DFT results

compound; space group; system; functional; remark; result
argutite (GeO2); -; interstitial fluorine diffusion, path: the lowest for long-range travel along one line, charge -1; hybrid DFT (HSE06); not checked against measurements; barrier height for migration 0.07 eV
non-crystalline InGaZnO4; -; "12 O atoms (those within 4 Å of the defect) at an O vacancy holding one H (charge +1; as H on metal; the missing O was bonded to 2 In and 1 Ga; nearest metals Ga at 1.8 Å, In at 2.2 Å, In at 3.0 Å, Ga at 3.7 Å and Ga at 3.7 Å)"; DFT (r2SCAN); "not checked against measurements; a learned potential made the glass; without the cell's charged background, about 0.2 eV higher per unit of positive charge"; average defect-induced change in the initial-state O 1s binding energy of the same atoms 0.11 eV
monoclinic ZrO2; P21/c; interstitial C, in the lowest form on its migration path; DFT (PBEsol); not checked against measurements; "V_rel (q = -2, EF = VBM) 15.2 Å3; relaxation volume in charge state -2 with the Fermi level at the conduction band minimum 13.3 Å3"
gas-phase reaction WOF4(NH3) → WOF4 + NH3; -; -; ωB97M(2)//PBE0-D3(BJ); this method missed its lab check; enthalpy of bond dissociation at 298 K 107.1 kJ/mol
TaSi2; No. 180; tantalum-site copper; RPBE; not checked against measurements; "relative formation energy of Cu (most stable site = 0) under extreme Ta-rich conditions, at which a native defect forms at no energy cost 4.15 eV; relative formation energy of Cu (most stable site = 0) under extreme Si-rich conditions, at which a native defect forms at no energy cost 0.00 eV; ΔEf relative to the most stable Cu site (midpoint chemical potentials) 1.33 eV"
Pt(111) with its terrace covered by 3.7 F per nm²; -; etch step *PtF4 + *F → PtF5(g) (the Pt is an adatom, and takes F from the terrace), in-plane supercell area: 1.07 nm2; rev-vdW-DF2//r2SCAN+rVV10; "not checked against measurements; its electronic state is in doubt; other bonds change too; the open-shell product is less sure"; effective barrier including desorption, defined as the largest rise from any state to a later state 3.48 eV
amorphous SiOCN with 11% H (modelled as Si40O40N18C10H14); -; one N2 molecule, at one cell's bottleneck, in a ring of 9 Si, 2 C, 4 N and 3 O atoms, centred 1.93 Å from the nearest atom of the undisturbed glass, closest contact N to H 2.42 Å; r2SCAN on r2SCAN+rVV10 geometries; "not checked against measurements; the glass is a bond-switching model; for the intact gas, which may also react with the glass"; "ETS − E_gas for permeation (TS: highest point of the easiest path through the glass, gas: free-gas reference state) 1.35 eV; migration barrier from the lowest-energy site to the highest saddle point on the most favorable path through the glass 1.46 eV"
initially bare monoclinic HfO2(-111), after adsorbing 0.8 HBr per nm²; -; reaction HBr(g) → HBr(surface, split or whole), 1.31 nm² cell; HSE06//r2SCAN+rVV10; not checked against measurements; mean energy change of the reaction on going from zero to this coverage -1.92 eV
AuAl2; Fm-3m; 0.2 at.% excess Al; PBEsol + transition-state theory with r2SCAN vibrations; "the same calculation in r2SCAN missed its lab check on diffusion in compounds; a lower path may exist"; "Arrhenius activation energy of the Al net-transport diffusion coefficient (not the tracer one) at 300 °C 1.94 eV; lg D of Al at 100 °C, mass-transport diffusivity rather than tracer diffusivity, D in cm² s⁻¹ -28.5; lg D of Al at 300 °C, mass-transport diffusivity rather than tracer diffusivity, D in cm² s⁻¹ -19.4; lg D of Al at 400 °C, mass-transport diffusivity rather than tracer diffusivity, D in cm² s⁻¹ -16.9"
Br adsorbed on clean TiN(100), coverage 16.8 nm⁻²; -; reaction HBr(g) → Br(surface) + 1/2 H2(g), in-plane supercell area: 0.71 nm2; RPBE//r2SCAN+rVV10; "not checked against measurements; a rebuilt layer, which a real surface needn't reach; the slab may be too thin"; mean energy change of the reaction on going from zero to this coverage -0.16 eV
chlorinated rutile TiO2(110), with 2.6 terminal Cl and 2.6 bridging Cl per nm²; -; -; HSE06//r2SCAN+rVV10; a thin slab's edges, which may be those of its other face; vacuum-aligned VBM energy -8.81 eV
one-OH-one-H-per-dimer Si(100)-(2×1) with all OH on the same side of the row; -; etch step (*Si)2(*SiH)Si(OH) + H2O(g) → (*Si)2Si(OH)2 + *SiH2 (H2O breaking the Si-Si dimer bond), in-plane supercell area: 1.18 nm2; rev-vdW-DF2//r2SCAN+rVV10; r2SCAN+rVV10 missed its lab check on barriers; "barrier height measured from the adsorbed state 1.42 eV; transition-state energy relative to the separated reactants 0.80 eV; Ea,rev 1.69 eV"